Simulation summary

r²SCAN+rVV10 gives a Mo atom (in C2H5Cl3Mo; bonded to C and 3 Cl, and to O of the surface) of the adsorbed product of the step O-MoCl4* + BEt3 → O-MoEtCl3* + BEt2Cl (earlier: MoCl5 binds at O-H and loses Cl as HCl) on SiO2(101) (α-cristobalite, single SiOH: 4.9 nm⁻²) (adsorbed at an areal density of 0.61/nm²) (remark: the product may have lower forms) a bond distance R(Mo–C) of 2.12 Å, a bond distance R(Mo–Cl) of 2.31 Å, a molybdenum–oxygen bond distance to the surface of 1.81 Å and a z coordinate relative to the highest non-hydrogen atom of the slab without adsorbate of 1.5 Å.
r²SCAN+rVV10 predicts that a Mo atom (bonded to 12 C) of gaseous bis(benzene)molybdenum (Mo(C6H6)2) (molecule in vacuo) has a bond distance R(Mo–C) of 2.28 Å.